Calculations on an ultrathin sheet of WNI with PBEsol+SOC yield a WF of 3.43 eV. With PBEsol, we obtain for a sheet of Si5P (remark: doubtful) a WF of 4.24 eV. Calculations on an ultrathin sheet of HfZrTaS6 with LDA yield a WF of 5.52 eV. With LDA, we obtain for an ultrathin sheet of SnInScTe4 (remark: doubtful) a WF of 4.93 eV. Calculations on an ultrathin sheet of GeSSe with LDA+SOC (remark: doubtful) yield a WF of 6.13 eV. With HSE06, we obtain for an ultrathin sheet of TiSSe (remark: doubtful) a WF of 5.31 eV. Calculations on an ultrathin sheet of GeSeTe (ε_biax = +1% in plane) with r2SCAN (remark: doubtful) yield a WF of 5.47 eV. With SOGGA, we obtain for an ultrathin sheet of NpSO5 (remark: doubtful) a WF of 6.17 eV. With rSCAN, we obtain for an ultrathin sheet of ReMoS4 a WF of 4.62 eV. With rSCAN, we obtain for an ultrathin sheet of TaS2 a WF of 6.14 eV. With rSCAN, we obtain for an ultrathin sheet of FeCoPI (ε_biax = +2% in plane) (remark: doubtful) a WF of 3.17 eV. Calculations on an ultrathin sheet of MoReSe4 with r2SCAN yield a WF of 4.42 eV. Calculations on an ultrathin sheet of ordered CdSe0.5Te0.5 with rMS-RPBEl yield a WF of 4.50 eV. With PBEsol, we obtain for a sheet of GeInGaTe4 (on the lattice of GeBiGaTe4) (remark: doubtful) a WF of 5.15 eV. With LDA, we obtain for an ultrathin sheet of SnSeTe (ε_biax = +3% in plane) a WF of 5.60 eV. Calculations on an ultrathin sheet of MgGe12 with LDA yield a WF of 4.66 eV. Calculations on an ultrathin sheet of CrS2 with HSE06 (remark: not the ground state; doubtful: this k-mesh is coarse for a metal) yield a WF of 6.88 eV. With r2SCAN, we obtain for an ultrathin sheet of NbS2 (+1% in-plane uniaxial strain perpendicular to the shortest lattice vector) a WF of 5.41 eV. With rSCAN, we obtain for an ultrathin sheet of NbSeTe (remark: doubtful) a WF of 5.24 eV. With PBEsol, we obtain for an ultrathin sheet of ordered MoSe0.75Te1.25 (remark: doubtful) a WF of 4.98 eV. With r2SCAN+rVV10, we obtain for an ultrathin sheet of ordered Hf0.5Zr0.5STe (uniaxially strained in-plane by +1.5%, normal to a shortest lattice vector, remaining dimensions unchanged) (remark: doubtful) a WF of 5.06 eV. Calculations on a sheet of CuCl2 with LDA yield a WF of 6.53 eV. Calculations on an ultrathin sheet of ordered GeS1.5Te0.5 (ε_biax = +0.8% in plane) with r2SCAN+rVV10 yield a WF of 5.44 eV. With r2SCAN, we obtain for an ultrathin sheet of SnMoTe4 (remark: doubtful) a WF of 4.50 eV. Calculations on a sheet of SnGeBi4Se8 (+1% biaxial strain in its plane) with LDA (remark: doubtful) yield a WF of 5.83 eV. With mBEEF, we obtain for an ultrathin sheet of H2CoO2 (ferromagnetic alignment) a WF of 2.38 eV. Calculations on an ultrathin sheet of NbWTe4 (+0.5% in-plane uniaxial strain perpendicular to the shortest lattice vector) with PBEsol yield a WF of 5.00 eV. Calculations on an ultrathin sheet of Au3Ga3Se4Te2 with LDA (remark: doubtful) yield a WF of 5.48 eV. With PBEsol, we obtain for an ultrathin sheet of HfSnTeS3 (remark: doubtful) a WF of 5.57 eV. Calculations on a sheet of CoCl2 with PBEsol (remark: doubtful) yield a WF of 5.95 eV. Calculations on an ultrathin sheet of ordered NbS1.5Te0.5 (uniaxial strain ε_xx = -0.8%, x ∥ shortest lattice vector) with mBEEF (remark: doubtful) yield a WF of 6.12 eV. With LDA, we obtain for a sheet of FeCl2 a WF of 5.65 eV.